Computed values

Calculations on AlRbF4 in P4/mbm with GGA-PBEsol yield a mean electronic relative permittivity of 2.105, a long-wavelength refractive index (mean over directions) of 1.451 and a birefringence (extraordinary less ordinary index) of -0.013.